First-principles data

r2SCAN + spin-orbit coupling run on Sr4SnTe5 (I4/mmm) (remark: The undoped crystal's own electrons and holes change the coefficient by 10 μV/K or more up to 10¹⁸ per cm³ at 900 K, and the second set's often at heavier doping and lower temperature too. Those values hang on the gap, and on giving electrons and holes the same relaxation time. r2SCAN usually makes a gap too narrow. HSE06 gives these bands a gap of 1.08 eV) finished: intrinsic carrier density at 600 K = 5.9e+15 cm^-3, intrinsic carrier density at 900 K = 2e+17 cm^-3
HSE06 + spin-orbit coupling run on AuAlTe2 (Ibam) finished: intrinsic carrier density at 900 K = 4.5e+15 cm^-3